Task: estimate the r²SCAN result for hexagonal RbCo₂Al₉ [No. 191].
Answer: mean atomic volume 18 Å3/atom

Q: What does r2SCAN+rVV10 give for tetragonal Ta₅Re₃ [No. 123]?
A: The surface energy for the energetically favored orientation and termination is 3.30 J/m2 and the electron work function for the energetically most favorable surface orientation and termination is 5.03 eV.

Q: What does r²SCAN give for monoclinic Ga₂Ti₂O₇ [No. 10]?
A: The mean atomic volume is 11 Å3/atom.

Q: What does r²SCAN give for Zr4Co2N [Fd-3m]?
A: The theoretical band gap E_g is 0.0 eV.

Q: What does GGA-PBEsol give for the (105) facet of orthorhombic Sc₃As₂Se [No. 71]?
A: The E_surf is 0.9 J/m2.

Q: What does r²SCAN give for the (403̄) facet of monoclinic Ta₂Ni₇ [No. 12] (spin polarization neglected)?
A: The E_surf is 2.7 J/m2.

Task: estimate the r²SCAN result for a neutral Cr vacancy in Cr12Rh17 [I-43m] (Cr-rich).
Answer: defect formation energy 1.2 eV

Task: estimate the r²SCAN result for orthorhombic Y₂Ir₂Cu [No. 71].
Answer: mean atomic volume 20 Å3/atom

Q: What does r²SCAN give for orthorhombic BeThN [No. 63]?
A: The D_calc is 9.33 g/cm^3, the energy above the lowest-energy combination of other phases is 23 meV/atom, the atomisation energy per atom is 6.01 eV per atom and the DOS(E_F) is 0.34 per eV per atom.

Q: What does r²SCAN give for orthorhombic Ba₂Pt₃Ga₅ [No. 72]?
A: The shear modulus is 32 GPa and the modulus of elasticity in tension is 84 GPa.

Q: What does r²SCAN give for monoclinic Bi₂FeAlO₆ [No. 7]?
A: The largest site-resolved magnetic moment is 3.64 Bohr magnetons, the volume magnetization μ_0M is 0.00 T and the magnetic energy difference ΔE = E_other − E_FM (lowest-energy other order) is -247 meV per magnetic atom.

Q: What does r2SCAN+rVV10 give for a neutral O vacancy in Gd2BiO2 [I4/mmm]?
A: The net moment change per monovacancy (ΔM_vac) is 0.00 Bohr magnetons.

Task: estimate the r²SCAN result for the (100) facet of cubic Mn₃GaN [No. 221].
Answer: E_surf 1.1 J/m2

Q: What does RPBE give for the (101̄1) facet of rhombohedral Ca₂Pd₅Au₁₂ [No. 166]?
A: The energy of adsorption of CO (GGA-RPBE) is -1.22 eV.

Task: estimate the r²SCAN result for the (011̄2) facet of trigonal Ni₂Ga₂Si [No. 164].
Answer: energy of hydrogen adsorption with the regularized-restored SCAN (r²SCAN) functional -0.04 eV, r²SCAN adsorption energy of CO -1.342 eV and difference in adsorption energy (H minus CO) at the r2SCAN level 1.30 eV

Q: What does r2SCAN+rVV10 give for orthorhombic La₂HfSe₅ [No. 62]?
A: The E_f is -2.1 eV per atom.

Task: estimate the r²SCAN result for the (20-25) surface of MoB3 [R-3m].
Answer: work function Φ 4.9 eV

Task: estimate the r²SCAN result for monoclinic AgCdAlTe₃ [No. 9].
Answer: mean atomic volume 32 Å3/atom

Q: What does HSE give for cubic Hg₃ZnS₄ [No. 215]?
A: The theoretical band gap E_g is 1.0 eV.

Task: estimate the r2SCAN, against HSE06's band edges result for Lu on Ir's site in Sc3IrO6 [R-3].
Answer: donor depth below E_c 3.39 eV, acceptor level above the VBM 2.79 eV and trap depth of the deepest defect level, relative to the nearest band edge 1.08 eV

Q: What does r²SCAN give for Sc2OsPt [Fm-3m]?
A: The E_f is -0.9 eV per atom.

Q: What does r²SCAN give for monoclinic LuScSiO₅ [No. 15]?
A: The shear modulus is 62 GPa and the modulus of elasticity in tension is 160 GPa.

Q: What does r²SCAN give for hexagonal TiO [No. 189]?
A: The K_0 is 234 GPa.

Q: What does r²SCAN give for tetragonal SrRhGa₆ [No. 123]?
A: The E_f is -0.5 eV per atom.